Simulation summary

DFT-r2SCAN predicts that Fe substituting for Ru (Fe_Ru) (8-fold site) in tetragonal CoRu3V4 [P4/mmm, no. 123] (1 out of 12) has a lattice parameter along the a axis of 2.975 Å, a c of 11.73 Å, an average distance from the dopant site to its 8 nearest neighbors of 2.543 Å and a change in cell volume per atom of -0.853 %.